Within r2SCAN meta-GGA, CaAu(SeO3)2 (C2/c) is found to have a mh* (∥ b) of 44 m₀.

K2Zn2O3 (C2/m) was studied in r2SCAN meta-GGA, where its mh* (∥ b) equals 0.77 m₀, its hole effective mass at 22° from the normal to the ab plane equals 8.1 m₀ and its hole effective mass along a direction 2° from [10−1] equals 26 m₀.

Within r2SCAN meta-GGA, Na3SbO4 (P2/c) is found to have a hole effective mass along [101] of 2.7 m₀ and a mh* (∥ b) of 31 m₀.

CuFeAlO4 (C222_1) was studied in r2SCAN+U, where its mh* (∥ b) equals 3.8 m₀, its a-axis hole effective mass equals 7.7 m₀ and its mh* along c equals 11 m₀.

YBi2O4F (P4/mmm) was studied in r2SCAN meta-GGA, where its in-plane (ab) hole effective mass equals 2.4 m₀ and its mh* along c equals 0.56 m₀.

Within r2SCAN meta-GGA, ordered Mg0.5Cd0.5O (R-3m) is found to have an in-plane (ab) hole effective mass of 2.1 m₀ and a mh* along c of 0.78 m₀.

Li2ZnSiTe4 (I-4) was studied in r2SCAN+rVV10, where its in-plane (ab) hole effective mass equals 0.70 m₀ and its mh* along c equals 0.49 m₀.

RbK2PuO5 (Immm) was studied in r2SCAN meta-GGA, where its mh* (∥ b) equals 5.7 m₀, its mh* along c equals 6.7 m₀ and its a-axis hole effective mass equals 10 m₀.

Within r2SCAN+rVV10, GeTe (Pmmn) is found to have an a-axis hole effective mass of 0.039 m₀, a mh* (∥ b) of 0.054 m₀ and a mh* along c of 0.28 m₀. Experimentally, GeTe (R3m) has a hole mass of 0.3 m_e (2e+20 carriers per cm³, density-of-states).

Na3TlF6 (R-3) was studied in r2SCAN meta-GGA, where its in-plane (ab) hole effective mass equals 30 m₀ and its mh* along c equals 6.8 m₀.

Within r2SCAN+rVV10, C6H10S (C2/c) is found to have a hole effective mass along a direction 16° from [101] of 4.8 m₀, a mh* (∥ b) of 11 m₀ and a hole effective mass along a direction 19° from [10−1] of 29 m₀.

Within r2SCAN meta-GGA, Ba2LaTaO6 (C2/m) is found to have a hole mass 16° off the bc-plane normal of 2.3 m₀, a hole band mass in a direction inclined at 16° to [001] of 2.5 m₀ and a mh* (∥ b) of 4.5 m₀.